Calculated properties

The Lu–Lu complex (Lu_Hf–Lu_Hf) in monoclinic hafnia (charge -1, spin 1/2, about C1 symmetry, nucleus: O with 1 Hf at 2.10 Å and 2 Lu at 2.23 to 2.30 Å, with the most spin) was studied in HSE (remark: this charge is never the stable one), where its l = 1 component of the spin population in the atom's PAW sphere equals 0.658 electrons.